DFT results

formula & system & functional & remark & result \\
\hline
one Sr atom on free-standing monolayer h-BN with a six-atom hole (one ring) whose 6 rim atoms each carry one H & saddle-point geometry for through-sheet diffusion & r2SCAN+rVV10 & - & atom–sheet distance, measured from the sheet's mid-plane 0.54 Å; Bader partial charge of strontium 1.35 e; Hirshfeld spin population of Sr, N↑ − N↓ 0.02 μB; net spin magnetization 0 μB; shortest Sr-H distance 2.28 Å; shortest Sr-N distance 2.63 Å \\
one Mo atom on free-standing pristine graphene sheet under 6% biaxial tension & saddle-point geometry for through-sheet diffusion & r2SCAN+rVV10 & - & atom–sheet distance, measured from the sheet's mid-plane 0.04 Å; Bader partial charge of molybdenum 1.50 e; Hirshfeld spin population of Mo, N↑ − N↓ 1.26 μB; net spin magnetization 2 μB; shortest Mo-C distance 1.99 Å; distortion energy of the sheet 10.39 eV \\
one Ru atom on free-standing graphene with a single C vacancy, at 4% biaxial tension & where it lands & r2SCAN+rVV10 & this method missed its lab check & atom–sheet distance, measured from the sheet's mid-plane 1.03 Å \\
Ga (single atom) / free-standing pristine 1L 1T-HfS$_{2}$ & at its landing site & r2SCAN+rVV10 & this method missed its lab check & atom–sheet distance, measured from the sheet's mid-plane 3.20 Å \\